[r2SCAN+rVV10] T-phase (P42/nmc) Hf0.5Zr0.5O2 (001) film with 8 layers of metal ions and vacuum on both sides, indexed on a 3.6 × 3.6 × 5.2 Å cell, Hf and Zr in alternate planes, bare (remark: this method missed its lab check): cation layer 1–2 spacing change vs. bulk (layer 1 at surface, avg. of both sides) = 1.9 %, cation layer 2–3 spacing change vs. bulk (layer 1 at surface, avg. of both sides) = 0.9 %, cation layer 3–4 spacing change vs. bulk (layer 1 at surface, avg. of both sides) = 0.4 %, cation layer 4–5 spacing change vs. bulk (layer 1 at surface, avg. of both sides) = 0.3 %